Simulation summary

crystal, space group, functional, volume [Å³/atom]
elpasolite Cs2KInF6, -, HSE06, 20.5
Ba4SbICl4, Cm, PET-OMAD-S+D3(BJ) (machine-learned potential), 35.6